Calculated properties

| Crystal | Case | Method | Remark | Result |
|---|---|---|---|---|
| non-crystalline Al2O3 carrying 7.2 OH per nm² of surface | surface Al atom (bonded to 4 O, and to O of the adsorbate; 2.4 Å below the adsorbate-free surface's top heavy atom) beside reacted atomic O (turned into HO2 (with OH from the slab, on Al)), adsorbed at an areal density of 0.90/nm² | r²SCAN ΔSCF on r²SCAN+rVV10 geometries | one small patch, and a learned potential made the glass; the surface is metastable, as it has a lower form; other products may be lower | Al 2p3/2 core-level shift with respect to the substrate line 0.66 eV; initial-state term of ΔEB(Al 2p3/2) relative to the substrate line 0.47 eV; Al 2p3/2 final-state shift vs. the substrate line 0.19 eV |
| AlN(0001) surface with three F atoms per four surface Al atoms | surface Al atom (bonded to 3 N, and to Cl of the adsorbate; 1.8 Å below the adsorbate-free surface's top heavy atom) beside reacted SiCl4 (split into Cl3Si (on F) and Cl (on Al)), adsorbed at an areal density of 1.00/nm² | r²SCAN ΔSCF on r²SCAN+rVV10 geometries | its lab check passed, but had no case like this; the slab has an unscreened polarization field; the slab's own field lowers the top's lines by roughly 0.55 eV against the substrate's; other products may be lower | Al 2p3/2 core-level shift with respect to the substrate line 0.59 eV; initial-state term of ΔEB(Al 2p3/2) relative to the substrate line 0.48 eV |
| bare NiAl(110) | surface Al atom (bonded to 6 Ni and 4 Al, and to Cl of the adsorbate; 0.1 Å below the adsorbate-free surface's top heavy atom; one of 3 alike) beside reacted WCl6 (split into Cl4W (on Al and Ni) and 2 × Cl (on Al and Ni)), coverage 1.08 per nm² | RPBE ΔSCF on r²SCAN+rVV10 geometries | its lab check passed, but had no case like this; other products may be lower | Al 2p3/2 core-level shift with respect to the substrate line 0.43 eV |
| clean (110)-oriented RuAl surface | surface Al atom (bonded to 6 Ru and 3 Al, and to 2 O and Ru of the adsorbate; 0.1 Å below the adsorbate-free surface's top heavy atom; one of 2 alike) beside intact adsorbed RuO4, adsorbed at an areal density of 1.00/nm² | RPBE ΔSCF on r²SCAN+rVV10 geometries | its lab check passed, but had no case like this; partly dissociated, with a bond stretched by over 18%; at best metastable, as a reacted form is lower | Al 2p3/2 core-level shift with respect to the substrate line 0.96 eV |